According to r2SCAN, tetragonal AgBiOSe (No. 129) has a computed direct gap Eg,dir with spin-orbit coupling included of 0.64 eV. At the HSE06 level, cubic Ag3VTe4 (No. 215) shows a high-frequency relative permittivity of 7.17, a real part of the refractive index of 2.68, a linear birefringence of 0.000, a normal-incidence reflectivity from ε∞ of 0.208 and an electronic polarisability of 40.5 Å³ per formula unit. At the r2SCAN level, orthorhombic ordered AgGe0.5Si0.5S2 (No. 31) shows a stiffness coefficient c11 of 113 GPa, a stiffness coefficient c12 of 29.7 GPa, a stiffness coefficient c13 of 36.6 GPa, a stiffness coefficient c22 of 61.4 GPa, a stiffness coefficient c23 of 26.5 GPa and a stiffness coefficient c33 of 86.9 GPa. According to r2SCAN, hexagonal Mn3Sn (P63/mmc) (remark: without LO-TO splitting) has an ω_max(Γ) of 230 1/cm. At the PBEsol + SOC level, tetragonal RhAuZn2 (No. 123) shows a Drude plasma frequency of 4.5 eV, an rms Fermi velocity of 0.77 ×10⁶ m/s, a D(EF) including both spins of 0.19 per eV per atom, a dimensionless electron–phonon coupling (EPC) strength λ of 0.15, a λtr of 0.15 and an energy below which phonons contribute 50% of the transport coupling constant λtr of 12 meV. At the r2SCAN+rVV10 level, monoclinic ordered SnTe0.5S1.5 (No. 12) (remark: without LO-TO splitting) shows an ω_max(Γ) of 312 1/cm. According to r2SCAN, cubic TaW7 (No. 229) (for T = 600 K) has a third-order force as a percentage of the second-order force for classical thermal displacements of 10 and a % of heat-carrying phonon scattering from 4ph processes of 19. According to r2SCAN+U, orthorhombic MgMn2O4 (No. 74) (for T = 600 K) has a third-order force as a percentage of the second-order force for classical thermal displacements of 22, a % of heat-carrying phonon scattering from 4ph processes of 7 and a percentage contribution of tunneling to thermal conductivity of 8. According to r2SCAN+rVV10, cubic Cs2LiTlCl6 (No. 225) has a mean Cs on-site force constant of 27 N/m, a mean Li on-site force constant of 17 N/m, a mean Tl on-site force constant of 148 N/m and a mean Cl on-site force constant of 48 N/m. At the HSE06 level, PuH2CP2O6 (C2/m) shows a high-frequency relative permittivity of 3.27, a real part of the refractive index of 1.81, a linear birefringence of 0.146, a normal-incidence reflectivity from ε∞ of 0.083 and an electronic polarisability of 14.4 Å³ per formula unit. According to r2SCAN+U and HSE06, rhombohedral MnCr2SnO6 (No. 146) has a highest polar LO phonon frequency of 704 1/cm. At the r2SCAN + SOC level, positive charge carriers (holes) in yavapaiite-type BaGe(PO4)2 shows an absolute Seebeck coefficient S(T = 900 K) at doping level N = 1e+18 cm⁻³ of 795 μV K⁻¹, an absolute Seebeck coefficient S(T = 900 K) at doping level N = 1e+19 cm⁻³ of 596 μV K⁻¹, an absolute Seebeck coefficient S(T = 900 K) at doping level N = 1e+20 cm⁻³ of 398 μV K⁻¹ and an absolute Seebeck coefficient S(T = 900 K) at doping level N = 1e+21 cm⁻³ of 200 μV K⁻¹. According to r2SCAN+rVV10, trigonal ordered Mg0.8Cd0.2Te (No. 156) has a specific heat cv at 298 K of 0.278 kJ/(kg K). At the r2SCAN+U level, MgNiFe4O8 (C2/m) (at 600 K) shows a phonon frequency at 50% of cumulative κ_lat (grain size 100 nm) of 103 1/cm and a phonon frequency at 90% of cumulative κ_lat (grain size 100 nm) of 262 1/cm. According to r2SCAN + SOC, electron transport in monoclinic Sr2TiO4 (No. 14) has an absolute Seebeck coefficient S(T = 900 K) at doping level N = 1e+18 cm⁻³ of -787 μV K⁻¹, an absolute Seebeck coefficient S(T = 900 K) at doping level N = 1e+19 cm⁻³ of -589 μV K⁻¹, an absolute Seebeck coefficient S(T = 900 K) at doping level N = 1e+20 cm⁻³ of -392 μV K⁻¹ and an absolute Seebeck coefficient S(T = 900 K) at doping level N = 1e+21 cm⁻³ of -203 μV K⁻¹. At the r2SCAN+rVV10 level, orthorhombic ordered CaTe0.8Se0.2 (No. 71) (for T = 300 K) shows a third-order force as a percentage of the second-order force for classical thermal displacements of 20, a % of heat-carrying phonon scattering from 4ph processes of 10 and a percentage contribution of tunneling to thermal conductivity of 3. According to r2SCAN + SOC, positive charge carriers (holes) in tetragonal Cs2Pb(NO3)2Cl2 (No. 141) has an absolute Seebeck coefficient S(T = 900 K) at doping level N = 1e+18 cm⁻³ of 568 μV K⁻¹, an absolute Seebeck coefficient S(T = 900 K) at doping level N = 1e+19 cm⁻³ of 370 μV K⁻¹, an absolute Seebeck coefficient S(T = 900 K) at doping level N = 1e+20 cm⁻³ of 174 μV K⁻¹ and an absolute Seebeck coefficient S(T = 900 K) at doping level N = 1e+21 cm⁻³ of 29 μV K⁻¹. At the r2SCAN level, orthorhombic NbNiGe (No. 62) shows a F_vib including zero-point energy at 50 K of 36 meV atom⁻¹, a F_vib including zero-point energy at 100 K of 33 meV atom⁻¹, a F_vib including zero-point energy at 200 K of 18 meV atom⁻¹, a F_vib including zero-point energy at 298 K of -8 meV atom⁻¹, a F_vib including zero-point energy at 600 K of -129 meV atom⁻¹ and a F_vib including zero-point energy at 1000 K of -349 meV atom⁻¹. At the r2SCAN level, monoclinic CuAs2O6 (No. 12) (for T = 300 K) shows a κL of 15 W m⁻¹ K⁻¹, a κL (isotopically pure) of 16 W m⁻¹ K⁻¹, a κL at 100 nm grain size of 9.8 W m⁻¹ K⁻¹, a thermal diffusivity of the lattice of 5.4 mm²/s, a constant-volume volumetric heat capacity ρc_v of 2.87 MJ/(m³ K) and a heat-capacity-weighted anharmonic phonon linewidth as a percentage of frequency of 1.1. According to r2SCAN+U, Cs2KVF6 (R-3m) has a F_vib including zero-point energy at 50 K of 37 meV atom⁻¹, a F_vib including zero-point energy at 100 K of 32 meV atom⁻¹, a F_vib including zero-point energy at 200 K of 13 meV atom⁻¹, a F_vib including zero-point energy at 298 K of -17 meV atom⁻¹, a F_vib including zero-point energy at 600 K of -150 meV atom⁻¹ and a F_vib including zero-point energy at 1000 K of -385 meV atom⁻¹. At the r2SCAN+rVV10 level, trigonal Ac2GeCl2 (No. 164) shows an Ac root mean square displacement (1D RMSD) at 298 K of 0.090 Å, a Ge root mean square displacement (1D RMSD) at 298 K of 0.089 Å and a Cl root mean square displacement (1D RMSD) at 298 K of 0.112 Å. According to r2SCAN, rhombohedral ordered Ga0.5Al0.5P (No. 160) has a Frohlich constant for electrons of 0.243, an electron polaron binding energy of 13 meV, an electron effective mass including polaronic renormalisation of 0.35 mₑ, a valence-band Fröhlich constant of 0.302, a polaron binding energy Ep (holes) of 16 meV and a hole-polaron mass m_pol of 0.56 mₑ. At the HSE06 + SOC level, electron transport in monoclinic InB5O8(OH)2 (No. 5) shows an absolute Seebeck coefficient S(T = 900 K) at doping level N = 1e+18 cm⁻³ of -689 μV K⁻¹, an absolute Seebeck coefficient S(T = 900 K) at doping level N = 1e+19 cm⁻³ of -491 μV K⁻¹, an absolute Seebeck coefficient S(T = 900 K) at doping level N = 1e+20 cm⁻³ of -295 μV K⁻¹ and an absolute Seebeck coefficient S(T = 900 K) at doping level N = 1e+21 cm⁻³ of -114 μV K⁻¹. At the r2SCAN+rVV10 level, monoclinic CdSnSbP (No. 9) (for T = 300 K) shows a median phonon mean free path for heat conduction of 220 nm, a median speed of heat-carrying phonons of 2.0 km s⁻¹ and a median relaxation time of heat-carrying phonons of 100 ps. At the r2SCAN level, monoclinic ordered CuGaTe0.5S1.5 (No. 5) (for T = 600 K) shows a median phonon mean free path for heat conduction of 83 nm, a median speed of heat-carrying phonons of 2.6 km s⁻¹ and a median relaxation time of heat-carrying phonons of 28 ps. At the r2SCAN+U level, orthorhombic MnAl2O4 (No. 74) (for T = 300 K) shows a phonon frequency at 50% of cumulative κ_lat (grain size 100 nm) of 127 1/cm and a phonon frequency at 90% of cumulative κ_lat (grain size 100 nm) of 378 1/cm. According to r2SCAN, wurtzite-derived ZnTiN2 has a largest electro-optic tensor element rij of 4.79 pm/V, a largest EO figure of merit n³r of 98.9 pm/V and a maximum electro-optic figure of merit n³r/ε (ε along the field) of 5.95 pm/V. According to r2SCAN+rVV10 and r2SCAN, orthorhombic Ca2CdAs2 (No. 36) has a position of the strongest Raman peak of 103 1/cm, a Raman peak area percent (strongest line) of 16, a scattering efficiency of the most intense Raman band of 780 ×10⁻⁹ per cm per sr, a sum of the scattering efficiencies of all Raman lines of 4800 ×10⁻⁹ per cm per sr and an average electronic contribution to the dielectric constant of 9.22. At the r2SCAN + SOC level, positive charge carriers (holes) in orthorhombic LiBr·H2O (No. 63) shows an absolute Seebeck coefficient S(T = 600 K) at doping level N = 1e+18 cm⁻³ of 803 μV K⁻¹, an absolute Seebeck coefficient S(T = 600 K) at doping level N = 1e+19 cm⁻³ of 605 μV K⁻¹, an absolute Seebeck coefficient S(T = 600 K) at doping level N = 1e+20 cm⁻³ of 408 μV K⁻¹ and an absolute Seebeck coefficient S(T = 600 K) at doping level N = 1e+21 cm⁻³ of 217 μV K⁻¹. According to r2SCAN+U, tetragonal Sr2NbVO6 (No. 87) has a computed band gap of 0.53 eV. At the r2SCAN level, wurtzite ZnS (No. 186) shows a valence band edge slope dE_v/dT at room temperature with fixed lattice parameters of 0.18 meV/K, a ZPR_v at fixed lattice constants of 52 meV and a VBM renormalization at room temperature without thermal expansion of 88 meV. According to r2SCAN + SOC, monoclinic SrTeSe2 (No. 6) (remark: The undoped crystal's own electrons and holes change the coefficient by 10 μV/K or more up to 10¹⁸ per cm³ at 600 K and up to 10¹⁹ at 900 K, and the second set's often at heavier doping and lower temperature too. Those values, of which some even have their sign reversed, hang on the gap, and on giving electrons and holes the same relaxation time. r2SCAN usually makes a gap too narrow. HSE06 gives these bands a gap of 0.78 eV) has a Seebeck coeff. (intrinsic, 3rd most conductive direction, 300 K) of -366 μV K⁻¹, a Seebeck coeff. (intrinsic, 3rd most conductive direction, 600 K) of -117 μV K⁻¹ and a Seebeck coeff. (intrinsic, 3rd most conductive direction, 900 K) of -38 μV K⁻¹.